[harmonic transition-state theory on rev-vdW-DF2] detachment of the CCHCHCHCH ring from Mo(cyclo[CCHCHCHCH])(CO)2(NO)* on Mo(321), with the ring and Mo(CO)2(NO) both remaining adsorbed (remark: this method missed its lab check on barriers; the path may rise further; the barrier may be far too high, as the path may not begin at the reactant's lowest pose; only an estimate, as no saddle converged): log10 of the forward rate constant in s⁻¹ (200 °C) = -6.1, log10 of the forward rate constant in s⁻¹ (300 °C) = -2.4, log10 of the forward rate constant in s⁻¹ (400 °C) = 0.2, log10 of the backward rate constant in s⁻¹ (300 °C, per site at unit coverages) = -6.9